Simulation summary

Crystal; Symmetry; Theory; Formation energy [eV per atom]
Mg₃Pt₆CoNi₂; C2/m, No. 12; r²SCAN; -0.50